Computed values

formula; space group; case; method; remark; electron affinity [eV]
As4BeSn2Zn; I-4, no. 82; (100)-oriented surface, film thickness 8.6 Å; DFT-LDA; -; 4.3
GaAlBAs3; Cm; (010) surface, 5.6 Å film; r²SCAN; -; 4.9
CdGa2HfO6; P-3m1; (10-10) surface, 11.9 Å film; GGA-PBEsol; -; 4.4
ScCuSnS3; Cmc21; (110) surface, 10.8 Å film; HSE12; -; 3.3
silver antimony sulfide (AgSbS2); P2/c, no. 13; (001)-oriented surface, film thickness 16.2 Å; SCAN; -; 4.1
high-pressure orthorhombic iron tetraphosphide; -; (010)-oriented surface, film thickness 10.1 Å; r²SCAN; -; 4.3
Hf3PtS8; -; two-dimensional crystal; HLE16; -; 6.6
Hg5Se3Te2; Imm2, no. 44; (100)-oriented surface, film thickness 8.9 Å; r2SCAN+D4; doubtful: the cells may differ in a second way, such as a distortion that only some of them made, so their differences needn't come from the stated change; 4.4